Computed values

When Ge_Zr-Sr_Zr in m-zirconium oxide (charge -2) is calculated with DFT (r2SCAN), the O Bader charge (one atom, 1.0 Å from the defect center) is -1.32 e, the O Bader charge (one atom, 2.1 Å from the defect center) is -1.31 e, the O Bader charge (one atom, 2.3 Å from the defect center) is -1.31 e, the O Bader charge (one atom, 2.6 Å from the defect center) is -1.35 e, the Zr Bader charge (one atom, 2.9 Å from the defect center) is 2.65 e and the Zr Bader charge (one atom, 3.0 Å from the defect center) is 2.66 e.
We ran DFT (r2SCAN) on Ti on Al's site next to interstitial H in wurtzite AlN (P63mc) (charge -1, Cs symmetry, local vibrational mode: the highest of 3, mainly a stretch of Ti-H) and found that its harm. freq. is 1855 cm⁻¹ and its harmonic frequency with the defect's H replaced by D is 1325 cm⁻¹.
We ran DFT (r2SCAN) on a Zn atom (bonded to 5 O at 1.88 to 2.32 Å) in amorphous oxide with a metal composition of In:Ga:Zn = 2:1:3 (defect-free, quenched sample 6) (remark: such values missed their lab check; a learned potential made the glass) and found that its C_Q (e²qQ/h) of ⁶⁷Zn is -31.3 MHz and its asymmetry η_Q of the quadrupole coupling tensor is 0.42.
We ran DFT (r2SCAN) on an O atom (bonded to 1 In and 2 Ga; 3.34 Å from the defect) at an O vacancy holding one H (charge +1; as H on metal; the missing O was bonded to 1 In and 2 Ga; nearest metals Ga at 1.9 Å, In at 2.3 Å, Ga at 2.5 Å, Ga at 2.8 Å and Ga at 3.5 Å) in amorphous indium gallium oxide with an atomic In:Ga ratio of 1:2 (remark: not checked against measurements; a learned potential made the glass; without the cell's charged background, about 0.2 eV higher per unit of positive charge; with the core hole its sign may differ) and found that its initial-state O 1s core-level shift (CLS) from the mean O binding energy in the defect-free film is 0.08 eV and its O 1s binding energy shift in the initial-state approximation, relative to the same atom without the defect is 0.32 eV.
We ran r²SCAN+rVV10 on γ-InSe (R3m) with Sn on 2% of the In sites (3.4×10²⁰ cm⁻³) (bulk layered crystal, periodic array of neutral dopants, site beside 3 Se and 1 In (in its layer's upper half, along z), at the undoped r2SCAN+rVV10 lattice, site symmetry m) (remark: not checked against measurements; another form is close in energy, and other methods may prefer it) and found that its avg. NN bond length at the Sn atom is 2.764 angstrom, its minimum nearest-neighbour distance of Sn is 2.676 angstrom, its maximum Sn–ligand bond length is 2.960 angstrom, its Sn displacement from the substitutional site is 0.24 angstrom, its total magnetic moment per dopant is 0.99 μ_B and its average first-shell distance around the replaced atom in the undoped lattice is 2.680 angstrom.
We ran DFT (r2SCAN) on wurtzite CdS (P6₃mc) in which 2.78% of the Cd sites hold In, a dopant density of 5.5×10²⁰ cm⁻³ (periodic array of neutral dopants, at the undoped r2SCAN+rVV10 lattice, no spin-orbit coupling) (remark: the same calculation in HSE06 missed its lab check) and found that its m*_opt ∥ c (undoped host, rigid bands, same n) is 0.354 m0 and its in-plane (⊥ c) electron optical mass for the rigid-band host at equal carrier concentration is 0.387 m0.
We ran RPBE//r²SCAN+rVV10 on initially bare tetragonal SrTiO3(001), SrO-ended, after replacing 14.9 O per nm² by S (1.21 nm² cell) (remark: a rebuilt layer, which a real surface needn't reach; the slab may be too thin) and found that its vacuum potential energy step change from the unmodified surface, relative to the deep-slab potential is 2.58 eV.
When the reaction (O)2Al(OiPr)* + H2O → (O)2Al(OH)* + iPrOH (co-reactant's ligand exchange; following O-H* + AlMe2(OiPr) → O-AlMe(OiPr)* + CH4 and then O-H* + O-AlMe(OiPr)* → (O)2Al(OiPr)* + CH4; the grafted Al is bonded to two O, one OH and one Si of the surface) on amorphous SiO2 with 4.1 × 10¹⁴ OH groups/cm² (1.45 nm² cell) is calculated with transition-state theory on HSE06-D3(BJ)//r²SCAN+rVV10 (remark: r2SCAN+rVV10 missed its lab check on barriers; one patch of a glass that a learned potential made; the products lie above the transition state), the log10 of the rate constant (s⁻¹) for reaction from the adsorbed state at 100 °C is 8.3, the log10 of the rate constant (s⁻¹) for reaction from the adsorbed state at 200 °C is 9.1, the log10 of the rate constant (s⁻¹) for reaction from the adsorbed state at 300 °C is 9.6 and the log10 of the rate constant (s⁻¹) for reaction from the adsorbed state at 400 °C is 10.0.
We ran HSE06 ΔSCF on r²SCAN+rVV10 geometries on a surface Ti atom (bonded to 5 O, and to C of the adsorbate; 0.4 Å below the adsorbate-free surface's top heavy atom; one of 2 alike) beside the adsorbed product of the step AlMe2* → AlMe* + Me* (earlier: AlMe3 monomer dissociates at its bond to Me) on bare TiO2 anatase (101) surface (coverage 0.86 per nm²) (remark: its lab check passed, but had no case like this; the product may have lower forms; less sure for a transition metal in a compound) and found that its Ti 2p3/2 binding energy shift relative to the substrate peak is -0.88 eV.
We ran DFT (r2SCAN) on Zn_Hf in hafnium zirconate (No. 7) (net spin 0 μB at charge 0 and 1 μB at charge -1) (remark: one charge is never the lowest (negative U); this method missed its lab check) and found that its (−/0) defect level above the top of the valence band is 0.73 eV and its (−/0) defect level below the bottom of the conduction band is 3.74 eV.
We ran PBEsol ΔSCF on r²SCAN+rVV10 geometries on a Cl atom (in Cl3Ti; bonded to Ti; Cl-Ti 2.19 Å) of the adsorbed product of the step TiCl4 → TiCl3* + Cl* on unpassivated germanium (100) in the p(2×2) tilted-dimer structure (coverage 0.78 per nm²) (remark: not checked against measurements; the product may have lower forms; less sure, as electrons probably drifted into a level that the hole pulls down) and found that its Cl 2p3/2 XPS chemical shift referenced to the Cl atom bonded to Ti in the free TiCl4 molecule is -2.21 eV.
We ran DFT (r2SCAN) on an isolated 2 nm thick (101) slab of tetragonal zirconium trialuminide (No. 139) (D023 structure, 41 atomic layers, both faces Al-terminated and cut 0.49 Å above the next Al layer) and found that its optimized spacing between layers 1 and 2, counted from the top surface is 0.572 angstrom, its optimized spacing between layers 2 and 3, counted from the top surface is 0.512 angstrom and its optimized spacing between layers 3 and 4, counted from the top surface is 0.325 angstrom.
When an O atom (bonded to 4 Zn; 3.99 Å from the defect) at an O vacancy holding one H (charge -1; as H on metal; the missing O was bonded to 5 Zn; nearest metals Zn at 2.0 Å, Zn at 2.0 Å, Zn at 2.2 Å, Zn at 2.4 Å and Zn at 2.5 Å) in amorphous gallium zinc oxide with an atomic Ga:Zn ratio of 1:5 is calculated with LAK on r²SCAN geometries (remark: such values missed their lab check; a learned potential made the glass; it may ionize in a larger cell; metals trap two of the electrons, and in HSE06 such forms are almost never as stable as charge +1), the C_Q (e²qQ/h) of ¹⁷O is 2.10 MHz.
We ran HSE06-D3(BJ)//r²SCAN+rVV10 on the reaction O-H* + Zr(OMe)4 → O-Zr(OMe)3* + MeOH (first ligand exchange) on hydroxylated α-Al2O3(0001) slab carrying 15.3 bridging OH groups per square nanometre (1.37 nm² cell) and found that its lowest unoccupied orbital energy of the slab on the vacuum scale after the step, once any gaseous product has left is -0.94 eV.
We ran r²SCAN + T-matrix and Boltzmann transport on B_O in magnesium monoxide (neutral, 3 unpaired electrons, 1e20 defects/cm³) (remark: this method missed its lab check; leaves out scattering by the defect's spin or reorientation) and found that its κ_lat at 300 K with the defects modeled as pure mass disorder is 53.4 W/(m·K) and its phonon thermal conductivity at 300 K with defect-induced force-constant changes but no mass difference is 45.8 W/(m·K).
When an I atom (bonded to Si, and to Hf of the surface; accepting an H bond from O) of intact adsorbed SiI4 on a-HfO2 with OH coverage of 6.7 nm⁻² (coverage 0.84 per nm²) is calculated with PBEsol ΔSCF on r²SCAN+rVV10 geometries (remark: its lab check passed, but had no case like this; one small patch, and a learned potential made the glass; at best metastable, as a reacted form is lower), the binding energy E_b of the iodine 3d5/2 level with respect to the vacuum level of the surface without adsorbates (calibrated to one measured line) is 623.39 eV.